When Al7As4Sb3 (space group R3m) (+0.5% biaxial strain in the (0001) plane) is calculated with optB88-vdW, the electron effective mass is 0.09 electron masses.
We ran GFN1-xTB (tight binding) on WMoS4 (space group C2/m) (+0.5% biaxial strain in the (100) plane) (remark: doubtful) and found that its electron effective mass is 0.87 electron masses.
When Ga3ScO6 (space group P-3m1) is calculated with PBEsol, the electron effective mass is 0.28 electron masses.
We ran GLLB-SC on MgPbSe2 (space group P3m1) and found that its electron effective mass is 0.47 electron masses.